* bare α-Al2O3(0001), Cl atom (bonded to Cl, and to Al of the surface) of intact adsorbed Cl2, coverage 0.73 per nm²: r2SCAN+rVV10 (remark: at best metastable, as a reacted form is lower) Cl-Cl bond distance 2.07 Å, chlorine–aluminum bond distance to the surface 2.36 Å, vertical offset Δz from the highest non-H atom of the pre-adsorption surface 2.2 Å
* Si3N4 (amorphous, 4.3 NH2 + 4.3 NH per nm²), Cl atom (bonded to Cl; accepting an H bond from N) of intact adsorbed Cl2, adsorbate coverage of 0.86 per nm²: r2SCAN+rVV10 (remark: one small patch, and a learned potential made the glass; the surface is metastable, as it has a lower form) Cl-Cl bond distance 2.27 Å, accepted H-bond length (H···acceptor, N donor) 2.34 Å, vertical offset Δz from the highest non-H atom of the pre-adsorption surface 0.9 Å